First-principles data

Q: What does r²SCAN+rVV10 give for barium magnesium tungstate (100) [Fm-3m]/zirconia(001) [P42/nmc]?
A: The work of separation is 1.35 J/m², the shortest distance across is 1.95 Å and the interface dipole is -0.78 eV.

Q: What does r²SCAN+rVV10 give for lanthanum oxyfluoride (100) [P4/nmm]/praseodymium(III) oxide (110) [Ia-3]?
A: The work of separation is 2.21 J/m², the shortest distance across is 2.31 Å and the interface dipole is 0.19 eV.

Q: What does r²SCAN+rVV10 with HSE06 band edges give for InGaAs2(100) [P-4m2] [zincblende (110)] covered by KPrS2(10-14) [R-3m] (remark: 4f levels left out)?
A: The valence offset (film less substrate) is -1.65 eV and the conduction offset (film less substrate) is 0.86 eV.

Task: estimate the r²SCAN with hybrid band edges result for amorphous LaNbO4 on 4H-SiC (remark: a learned potential made the glass).
Answer: hole barrier 2.347 eV

Task: estimate the r²SCAN with HSE06 band edges result for a vanadium aluminum carbide/InGaP2(110) Schottky contact (remark: this method failed its lab check).
Answer: electron barrier 0.58 eV and hole barrier 1.16 eV

Task: estimate the a dielectric-dependent hybrid + SOC result for the Ca0.5Ba0.5HfO3/Pb0.5Ca0.5HfO3 heterojunction on Ca0.5Ba0.5HfO3(001).
Answer: hole barrier from the first layer into the second -1.416 eV, computed first layer's gap 6.051 eV and computed second layer's gap 4.402 eV

Q: What does r²SCAN+rVV10 with HSE06 band edges give for single-layer MoSi2N4 supported on purple plague (111) (remark: this method failed a lab check: a barrier's change between two contacts, against spectra)?
A: The electron barrier is 0.372 eV and the hole barrier is 2.005 eV.

Task: estimate the r²SCAN+rVV10 with HSE06 band edges result for platinum dioxide (110) [Pnnm] covered by lanthanum oxyorthosilicate (010) [P21/c].
Answer: valence offset (film less substrate) -0.71 eV and conduction offset (film less substrate) 3.42 eV